Computed values

## Sr3Ga2O6 (I4/mmm)
G₀W₀@r²SCAN results
quasi-particle gap from single-shot GW: 3.47 eV

## Sc8Ti9WB36 (R-3m), (10-11) surface
DFT (PBEsol) results
surface energy γ: 3.74 J m⁻²